{"compound": "Ta2NbW2Mo4", "space_group": "C2/m", "method": "PET-OMat-S (machine-learned potential)", "formation energy [eV per atom]": -0.1}
{"compound": "Sr4Ni3PdIn4", "space_group": "Pm", "method": "SevenNet-l3i5 (machine-learned potential)", "formation energy [eV per atom]": -0.4}
{"compound": "AlCoTi", "space_group": "P63/mmc, No. 194", "method": "PBEsol", "elastic constant C33 [GPa]": 302.7, "elastic constant C44 [GPa]": 39.87, "Poisson's ratio (Hill average)": 0.326, "longitudinal speed of sound in a polycrystal [km/s]": 6.681, "transverse speed of sound in a polycrystal [km/s]": 3.395, "elastic Debye temperature [K]": 478.2}
{"compound": "NpB2", "space_group": "P6/mmm, No. 191", "system": "neutral H in an interstitial position, 24-atom cell", "method": "r2SCAN", "remark": "doubtful", "density of states within about 0.4 eV of the Fermi level [states/eV per atom]": 0.681, "spin polarisation near the Fermi level [%]": -0.54, "net spin moment of the cell [μB]": 0.197, "largest spin moment on one atom [μB]": 3.029}
{"compound": "ZnPt4Ca2Si3", "space_group": "P-4m2, No. 115", "system": "Ag on the Pt site (site 2 of 3), 1 in 16", "method": "PBEsol", "density of states within about 0.4 eV of the Fermi level [states/eV per atom]": 0.492}
{"compound": "VW2Ta2C5", "space_group": "I4/mmm, No. 139", "system": "neutral W vacancy defect, 50-atom cell", "method": "r2SCAN", "mean outward shift of the defect site's first shell of neighbours [Å]": 0.006, "largest shift of a host atom [Å]": 0.213}
{"compound": "(010) Ga5Cu2Ba surface", "space_group": "Immm, No. 71", "system": "17.7 Å film", "method": "HSE12s", "remark": "doubtful: it includes the strain energy of another functional's geometry", "surface energy [J/m²]": 0.9}
{"compound": "Mg2Ba2AsPO", "space_group": "Cmcm, No. 63", "method": "HSE06", "mean distance from P to its 8 nearest neighbours [Å]": 3.036}